Calculated properties

With harmonic transition-state theory on optB88-vdW//rev-vdW-DF2, we obtain for COH* dissociation into OH* and C* on Ru(0001) (remark: the same calculation in rev-vdW-DF2 missed its lab check on barriers) a log10 of the forward rate constant in s⁻¹ (200 °C) of 0.6, a log10 of the forward rate constant in s⁻¹ (300 °C) of 2.7, a log10 of the forward rate constant in s⁻¹ (400 °C) of 4.1 and a log10 of the backward rate constant in s⁻¹ (300 °C, per site at unit coverages) of 0.7.
With harmonic transition-state theory on optB88-vdW//rev-vdW-DF2, we obtain for the reaction cyclo[CCHCH(O)CHCHCH]* → cyclo[CCCH(O)CHCHCH]* + H* on Mo(321) (remark: the same calculation in rev-vdW-DF2 missed its lab check on barriers) a log10 of the forward rate constant in s⁻¹ (200 °C) of 11.7, a log10 of the forward rate constant in s⁻¹ (300 °C) of 12.1, a log10 of the forward rate constant in s⁻¹ (400 °C) of 12.3 and a log10 of the backward rate constant in s⁻¹ (300 °C, per site at unit coverages) of 3.3.
Calculations on the reaction RhCp(CO)2* + H* → Rh(CO)2* + CpH* on Rh(111) precovered with 12.7 H per nm² (surface cell area 1.57 nm²) with harmonic transition-state theory on r2SCAN+rVV10//rev-vdW-DF2 (remark: the same calculation in rev-vdW-DF2 missed its lab check on clean surfaces' barriers; the barrier may be too high, as the path starts above the reactants' lowest state; no saddle was found on the path; the slab's lower magnetic state isn't used; may be too fast, as any rise to the separated fragments isn't counted) yield a log10 of the forward rate constant in s⁻¹ (200 °C, per site at unit coverages) of -14.9, a log10 of the forward rate constant in s⁻¹ (300 °C, per site at unit coverages) of -9.6 and a log10 of the forward rate constant in s⁻¹ (400 °C, per site at unit coverages) of -5.8.